DFT-PBEsol predicts that CaAl2TiO6 [R-3] has a computed smallest direct gap of 3.427 eV.